Computed values

According to CCSD(T)//ωB97X-D3(BJ), the dissociation of CF3CH2CHF2 into CHF2CHCF3 and H in the gas phase (parent molecule: 1,1,1,3,3-pentafluoropropane) (remark: not checked against measurements) has a dissociation energy at 0 K of 4.47 eV.

According to PBEsol ΔSCF on r2SCAN geometries, an O atom (bonded to 2 Hf at 2.09 to 2.21 Å and 2 W at 2.17 to 2.23 Å; 1.8 Å into the monoclinic HfO2(010) from the electrode's outer plane) in a stack of monoclinic HfO2(010) between W(110) electrodes with 5.6 more O per nm² (remark: atoms' shifts narrowly missed their lab check; one small model of the interface; the oxide's binding energies are probably too high) has an O 1s CEBE (zero at E_F, scale calibrated to one measured line) of 531.19 eV.

According to ωB97M-V//ωB97X-D3(BJ), the gas-phase dissociation FeCpCl(CO)⁻ → FeCp(CO) + Cl⁻ (remark: not checked against measurements; a ground state's spin is unsure) has a ΔE_diss(0 K) of 1.53 eV.

According to PBEsol on HSE06 geometries, a C interstitial paired with a substitutional Al dopant in diamond cubic elemental silicon (charge 0, spin 1/2, about C2v symmetry, nucleus: Si with 1 C at 1.82 Å and 3 Si at 2.33 to 2.46 Å, 1.82 Å from the atom with the most spin, mean of 2 alike) (remark: the isotropic part lacks core polarization) has an isotropic hyperfine constant a(²⁹Si) of 16.4 MHz and a ²⁹Si anisotropic HFCC A_aniso (A∥ = A_iso + 2A_aniso) of 0.36 MHz.

According to optB88-vdW//rev-vdW-DF2, the reaction CHCHCCCH2CHC* → CCHCH2CCCHC* + H* on Ir(111) (remark: the same calculation in rev-vdW-DF2 missed its lab check) has a reaction barrier measured from the adsorbed reactant of 0.91 eV.

According to ωB97M-V//r2SCAN+rVV10, 4-methylamino-3-penten-2-one adsorbed on α-cristobalite SiO2(101) with 4.9 single silanols per nm² (molecularly adsorbed at 0.61 per nm²) (remark: the same calculation in r2SCAN+rVV10 missed its lab check) has an adsorption energy, negative when adsorption is favourable of -1.24 eV.

At the LAK ΔSCF on r2SCAN geometries level, a Zn atom (neighbours O at 1.90, 1.95, 2.03 and 2.13 Å; nearest metal Zn at 2.71 Å; 2.55 Å from the defect) at interstitial H (charge +1; as a hydroxyl; nearest metals Zn at 2.5 Å, Zn at 2.5 Å, Zn at 2.6 Å, Zn at 2.6 Å and Zn at 2.6 Å) in amorphous indium zinc oxide with an atomic In:Zn ratio of 1:3 (remark: not checked against measurements; a learned potential made the glass; includes a lasting rearrangement of the glass; without the cell's charged background, about 0.2 eV higher per unit of positive charge) shows a Zn 2p core-level binding energy shift relative to the Zn average in the defect-free film of 0.50 eV.

According to CCSD(T)//ωB97X-D3(BJ), the dissociation of ZrF2(OH)2 into ZrF(OH)2 and F in the gas phase (remark: not checked against measurements) has a dissociation energy at 0 K of 6.73 eV.

At the r2SCAN+rVV10 level, monoclinic HfO2, space group P21/c, with Al on 6.25% and Nb on 6.25% of cation sites (epitaxially strained to the (001) plane of the polar phase at +2% biaxial strain, in its own lowest-energy orientation, single Hf28Al2Nb2O64 SQS) shows an effective coordination of O atoms of 3.3 and a mean O bond length of 2.103 Å.

At the optB88-vdW//rev-vdW-DF2 level, the reaction Ru(C6H6)(tmm)* + O* → Ru(C6H6)* + CH2C(CH2)CH2O* on Ru(0001) (tmm: trimethylenemethane) (remark: the same calculation in rev-vdW-DF2 missed its lab check; only an estimate, as no saddle converged) shows an E_a relative to separately adsorbed reactants of 0.65 eV.

According to RPBE ΔSCF on r2SCAN+rVV10 geometries, a Hf atom (bonded to 4 N, and to 2 Al of the surface) of intact adsorbed Hf(NMe2)4 on bare Al(111) (coverage 0.91 per nm²) (remark: not checked against measurements; less sure for a transition metal in a compound) has a core-level Hf 4f7/2 binding-energy shift (relative to Hf bonded to 4 N in gaseous Hf(NMe2)4, after adding the adsorbate-free surface's work function) of -0.37 eV.

According to DFT-PBEsol, polar orthorhombic ZrO2 (Pca2₁) with N on 3.12% of anion sites, charge-compensated by vacancies on 1.56% of O sites (single-domain (001)-oriented film, +2% biaxial strain, Zr32O61N2 supercell, axis 1 along the long axis, axis 3 along the polarization referenced to fluorite) (remark: not checked against measurements) has an effective thin-film piezoelectric coefficient d33,f (substrate-clamped, along the surface normal) of -5.31 pm/V.